Calculated properties

- LiSrBi [Pnma, orthorhombic]: HSE06 + SOC intrinsic Seebeck coefficient at 300 K 280 μV K⁻¹, intrinsic Seebeck coefficient at 600 K 95 μV K⁻¹, intrinsic Seebeck coefficient at 900 K 49 μV K⁻¹
- Sb₈Te₉ [R3̄m, rhombohedral]: HSE06 + SOC intrinsic Seebeck coefficient along the a axis at 300 K 41 μV K⁻¹, intrinsic Seebeck coefficient along the a axis at 600 K 0 μV K⁻¹, intrinsic Seebeck coefficient along the a axis at 900 K -20 μV K⁻¹, Seebeck tensor component Scc at 300 K without doping 164 μV K⁻¹